## Cd6MgSeTe6 [R3m, no. 160], Sb on the Se site (Sb_Se), 1 out of 4
DFT-HSE06 results
theoretical widest band gap in the vicinity of the Fermi level: 0.835 eV
theoretical E_LUMO − E_HOMO: 0.482 eV
net μ_spin per cell: 1 μ_B
maximum site-projected spin moment: 0.322 μ_B

## MgHf2S4 [C2/m], (001) surface, 5.5 Å film
DFT-r2SCAN results
mean distance to the closest neighbouring atom: 2.381 Å
geometric slab thickness excluding atomic radii: 4.800 Å
shortest interatomic distance d_min: 2.274 Å

## CoPt2Pd2 [I4/mmm]
PET-OMat-S (machine-learned potential) results
K0: 183 GPa

## PbO [I4/m, no. 87], neutral O monovacancy (V_O), 24-atom simulation cell, Pb-rich chemical potentials
DFT-HSE06 results
remark: doubtful: it includes the strain energy of another functional's geometry
formation energy: 1.09 eV

## Nb3CN2 [Immm, no. 71]
PET-OMat-S (machine-learned potential) results
formation enthalpy: -0.83 eV per atom

## ordered K0.5Li0.5Br(010) surface [Cmcm, no. 63], 21.7 Å slab
DFT-HSE06 results
γ_surf: 0.21 J/m²

## MnRbFrF5 [Pmmm, no. 47], Ge on the Mn site (Ge_Mn), 1 out of 4
DFT-HSE06 results
theoretical widest band gap in the vicinity of the Fermi level: 2.332 eV
theoretical E_LUMO − E_HOMO: 2.332 eV
net μ_spin per cell: 5 μ_B
maximum site-projected spin moment: 4.374 μ_B

## Pt2Sn3S8Se2 [P3m1, no. 156], P on the S site (P_S) (site 5 of 8), 1 out of 24
optB88-vdW results
remark: doubtful: it includes the strain energy of another functional's geometry
substitution energy: 0.78 eV

## AlCd2AgS4(100) surface [I-42m, no. 121], 5.7 Å slab
DFT (LDA) results
electron affinity χ: 4.81 eV

## W3TaSe7Te [P3m1, no. 156], Mo on the W site (Mo_W) (site 1 of 3), Mo doping level: 8.33%
HSE06+D3(BJ) results
near-EF spin polarization: -13.52 %
net μ_spin per cell: 3.455 μ_B
maximum site-projected spin moment: 0.434 μ_B

## Hg3Se2Te [Pmm2, no. 25], neutral Se monovacancy (V_Se) (site 1 of 3), 24-atom cell, chemical potentials of the pure elements
SCAN+rVV10 results
remark: doubtful: it includes the strain energy of another functional's geometry
formation energy: 1.75 eV

## Ag3Rh2Mg4(10-10) surface [P-3m1, no. 164], 7.7 Å slab
DFT-r2SCAN results
γ_surf: 1.47 J/m²

## TaCu2Al [P4/mmm]
r²SCAN+SOC results
D(E) averaged from about 0.2 eV below to about 0.2 eV above EF: 0.441 states/eV per atom
⟨vF⟩: 6.372 10⁵ m/s

## rocksalt VN
GFN1-xTB (tight binding) results
speed of sound (longitudinal, polycrystalline): 5.842 km s⁻¹
transverse wave speed cT in a polycrystalline solid: 2.686 km s⁻¹
elastic-constant Debye temperature TD: 444.5 K
observed: Debye temperature = 420 K (calorimetric)

## BaGa4 [I4/mmm], Sr substituting for Ba, 1 in 5
DFT-PBEsol results
D(E) averaged from about 0.4 eV below to about 0.4 eV above EF: 0.256 states/eV per atom

## Ti2NbSb [P4/mmm], (110) surface, 9.7 Å film
DFT-HSE06 results
remark: doubtful: it includes the strain energy of another functional's geometry
γ_surf: 1.53 J/m²

## YCu2Ga2 [I4/mmm]
r²SCAN+SOC results
D(E) averaged from about 0.4 eV below to about 0.4 eV above EF: 0.449 states/eV per atom

## Ge5Si [R32, no. 155], C on the Si site (C_Si), 1 out of 8
DFT-HSE06 results
remark: doubtful: it includes the strain energy of another functional's geometry
substitution energy: 2.14 eV

## AsP5, 2D sheet
DFT-HSE06 results
theoretical widest band gap in the vicinity of the Fermi level: 1.685 eV
theoretical E_LUMO − E_HOMO: 1.685 eV

## InAgPdRh [F-43m, no. 216], Ni on the Pd site (Ni_Pd), 1 out of 8
DFT-r2SCAN results
substitution energy: 0.98 eV

## SnSiC4N8 [P-43m]
DFT-PBEsol results
remark: doubtful: the cell and its end members may not have kept one structure
enthalpy of mixing ΔH_mix from the Pn-3m end members SiC2N4 and SnC2N4: -0.685 meV atom⁻¹

## Cu6Pt [R-3m, no. 166], neutral Cu monovacancy (V_Cu) (site 1 of 3), 28-atom simulation cell, Cu-rich chemical potentials
SG4 results
remark: doubtful: it includes the strain energy of another functional's geometry
formation energy: 1.22 eV

## 1T-NbS2 [P-3m1], V substituting for Nb, 1 in 9
rVV10 results
remark: doubtful
net μ_spin per cell: 1.815 μ_B

## AlTa4Ge [P4/mcc, no. 124]
DFT (LDA) results
D(E) averaged from about 0.4 eV below to about 0.4 eV above EF: 0.622 states/eV per atom

## GeSi5 [C2, no. 5]
DFT-r2SCAN results
unit-cell parameter a: 12.25 Å
b lattice parameter: 5.477 Å
unit-cell parameter c: 7.744 Å

## Cd7SSe2Te4 [Cm], Mn substituting for Cd (site 4 of 7), 1 in 14
r²SCAN+rVV10 results
net μ_spin per cell: 5 μ_B
maximum site-projected spin moment: 4.418 μ_B

## Hg2SeTe [P-4m2], (100) surface, 15.7 Å film
DFT (LDA) results
VBM depth below vacuum: 5.08 eV

## In2NiCa(001) surface [Cmcm, no. 63], 7.5 Å slab
DFT-r2SCAN results
γ_surf: 1.13 J/m²

## CoTiP(001) surface [Pnma, no. 62], 10.2 Å slab
DFT-HSE06 results
D(E) averaged from about 0.2 eV below to about 0.2 eV above EF: 0.322 states/eV per atom

## GaNi6Ta [P4/mmm, no. 123], neutral Ni on the Ga site (Ni_Ga), 32-atom cell, chemical potentials of the pure elements
DFT-r2SCAN results
formation energy: 1.71 eV

## Fe2CoPt3 [P2/m], (001) surface, 13.0 Å film
DFT-PBEsol results
γ_surf: 2.10 J/m²

## Pb8SSe7 [Pmmm], neutral Pb vacancy (site 2 of 4), 32-atom cell, from the pure elements
AM05 results
remark: doubtful: it includes the strain energy of another functional's geometry
formation energy: 2.15 eV